DFT results

rev-vdW-DF2 predicts that CH3C(C)OH on the Ru/Si-terminated CsCl-type RuSi(110) surface has a net Bader charge on the adsorbate of -0.86 e, a work function change on adsorption (one adsorbate per 0.97 nm²) of -0.41 eV and a highest harmonic wavenumber of the adsorbate of 3304 cm-1.

r2SCAN+rVV10 gives SiH3(NMe2) adsorbed on bare β-Si3N4(0001) (coverage 0.67 per nm², intact) (remark: the surface is metastable, as it has a lower form; at best metastable, as a reacted form is lower in r2SCAN+rVV10) a net Bader charge on the adsorbate of 0.01 e and a vacuum level shift on adsorption of -0.92 eV.

r2SCAN+rVV10 gives fluorinated α-Al2O3(0001) (15.3 bridging F/nm²) with adsorbed CH3F (adsorbed as the whole molecule, 0.73 per square nanometre) a net Bader charge on the adsorbate of 0.01 e and a vacuum level shift on adsorption of -0.20 eV.

r2SCAN+rVV10 predicts that InMe3 adsorbed on Si0.5Ge0.5(100)-(2×1), with one H on each dimer atom (adsorbed as the whole molecule, 0.82 per square nanometre) (remark: one random arrangement of the alloy; at best metastable, as a reacted form is lower in r2SCAN+rVV10) has a net Bader charge on the adsorbate of -0.05 e and a vacuum level shift on adsorption of 0.15 eV.

r2SCAN+rVV10 gives BCl3 on Si(100)-(2×1) bearing a NH2–H pair on every dimer in the same-side (non-alternating) arrangement along the row (adsorbed as the whole molecule, 0.85 per square nanometre) a net Bader charge on the adsorbate of -0.08 e and a vacuum level shift on adsorption of 0.55 eV.

r2SCAN+rVV10 predicts that Ru(EtCp)2 adsorbed on diamond(100)-(2×1), with one H on each dimer atom (adsorbed as the whole molecule, 0.99 per square nanometre) has a net Bader charge on the adsorbate of -0.01 e and a vacuum level shift on adsorption of -0.02 eV.

rev-vdW-DF2 gives HCOOH adsorbed on the Rh(111) surface precovered with 6.0 × 10^14 CO/cm² (slab area 1.01 × 10⁻¹⁴ cm² per cell) a net Bader charge on the adsorbate of 0.12 e, a work function change on adsorption of -0.80 eV and a highest harmonic wavenumber of the adsorbate of 3512 cm-1.

rev-vdW-DF2 gives CH3C(CH2)NC(CH3)NC(CH2)CH2(ads) on Cu(111) a net Bader charge on the adsorbate of -0.68 e, a work function change on adsorption (one adsorbate per 1.41 nm²) of -1.08 eV and a highest harmonic wavenumber of the adsorbate of 3121 cm-1.

r2SCAN+rVV10 predicts that H2Se adsorbed on α-cristobalite SiO2(101) with 4.9 × 10¹⁴ single silanols per cm² (adsorbed as the whole molecule, 0.61 per square nanometre) has a net Bader charge on the adsorbate of 0.05 e and a vacuum level shift on adsorption of -0.02 eV.

rev-vdW-DF2 gives adsorbed CH2CH on Si-terminated tetragonal WSi2(112) a net Bader charge on the adsorbate of -1.73 e, a work function change on adsorption (one adsorbate per 1.24 nm²) of -0.32 eV and a highest harmonic wavenumber of the adsorbate of 2992 cm-1.

rev-vdW-DF2 predicts that CCCCC adsorbed on Si-terminated tetragonal MoSi2(112) (remark: the surface itself rearranges) has a net Bader charge on the adsorbate of -5.35 e, a work function change on adsorption (one adsorbate per 1.24 nm²) of 0.03 eV and a highest harmonic wavenumber of the adsorbate of 1268 cm-1.

r2SCAN+rVV10 gives RuCp2 adsorbed on hydroxylated monoclinic HfO2(-111), with 2.3 terminal OH and 2.3 bridging OH per nm² (coverage 0.76 per nm², intact) a net Bader charge on the adsorbate of 0.04 e and a vacuum level shift on adsorption of -0.42 eV.

rev-vdW-DF2 gives Si2H6 adsorbed on the Mo(110) surface precovered with 4.5 × 10^14 N(CH3)2/cm² (slab area 1.12 × 10⁻¹⁴ cm² per cell) (remark: it may split as it lands) a net Bader charge on the adsorbate of 0.00 e, a work function change on adsorption of 0.04 eV and a highest harmonic wavenumber of the adsorbate of 2161 cm-1.

rev-vdW-DF2 gives Ti(NH)Br adsorbed on the N/Ti-terminated TiN(100) surface a net Bader charge on the adsorbate of -0.31 e, a work function change on adsorption (one adsorbate per 1.07 nm²) of 0.61 eV and a highest harmonic wavenumber of the adsorbate of 3431 cm-1.

r2SCAN+rVV10 predicts that C2H4 on Ru(0001) precovered with 0.25 ML O in hcp sites, (2×2) cell (adsorbed as the whole molecule, 0.99 per square nanometre) has a net Bader charge on the adsorbate of -0.07 e and a work function change on adsorption of -0.42 eV.

r2SCAN+rVV10 predicts that Hf(NEtMe)4 adsorbed on a free monolayer of MoS2 (adsorbed as the whole molecule, 0.72 per square nanometre) has a net Bader charge on the adsorbate of 0.04 e and a vacuum level shift on adsorption of -0.26 eV.